Calculated properties

When a HgGa₄P₄Se(0001) slab (R3m, rhombohedral) (outermost layer half a plane of Hg, subsurface P) is calculated with DFT-r2SCAN, the work function φ is 4.41 eV.

When a Cs₃As₅O₉(112̄0) slab (P31m, trigonal) (outermost layer As, subsurface O, from the bulk band edges) is calculated with DFT-HSE06, the valence band maximum below the vacuum level is 6.38 eV.

We ran DD-RSH-CAM on V_O in wolframite-type scandium niobate (Wyckoff position 4g (0.28, 0.39, 0.06)) (remark: further charges may be stable) and found that its no-phonon line energy for hole trapping by the defect in charge state +1 is 4.29 eV, its relaxation energy E_rel (hole capture, initial charge +1) is 1.17 eV, its average vibrational quantum for hole capture by a center of charge +1 is 68 meV, its lower bound to the Huang-Rhys S factor for hole capture at a centre in charge state +1 is 17.3, its ΔEb (classical, nonradiative hole capture, q = +1) is 2.07 eV and its PL peak position for radiative hole capture by the +1 charge state is 3.11 eV.

We ran DFT-r2SCAN on a BaPt₂S₃(100) slab (P4₁2₁2, tetragonal) (outermost layer Pt, subsurface S) and found that its E_surf is 0.90 J/m².

When a BaP₁₀(011) slab (Cmc2₁, orthorhombic) (outermost layer 2 P, subsurface 2 P and Ba and, on the other side, outermost layer 2 P, subsurface P) is calculated with DFT-r2SCAN, the averaged surface energy E_surf is 0.42 J/m² and the average of the principal surface stresses (mean of both faces, tension positive) is 0.2 N/m.

We ran PBE0 on a Si_La-V_La pair in hexagonal lanthanum oxide (P3̄m1, trigonal) (remark: the host may rearrange around Si_La–v_La(+1); Si_La–v_La can rearrange into a lower defect) and found that its (+/2-) CTL above the VBM is 1.74 eV.

When a La₂Sb(101) slab (I4/mmm, tetragonal) (outermost layer half a plane of La, subsurface La and Sb) is calculated with r²SCAN+rVV10, the E_surf is 1.07 J/m².

We ran DFT-r2SCAN on ZrFe₄P₂ (P4₂/mnm, tetragonal) and found that its μ_Zr is -0.13 μ_B and its μ_Fe is 2.47 μ_B.